| Compound | Case | Functional | Remark | Ferroelectric switching barrier [meV per formula unit] | Energy difference between the reversed and initial states at fixed dopant positions [meV per formula unit] | c-axis spontaneous polarization, half the polarization change on switching [μC/cm2] |
|---|---|---|---|---|---|---|
| Pca2₁ Hf0.25Zr0.75O2 with 3.12% Ge on the cation sites | zero stress, single Zr24Hf7GeO64 SQS, homogeneous polarization switching via the tetragonal phase | r²SCAN | not checked against measurements | 27.6 | 0.1 | 46.9 |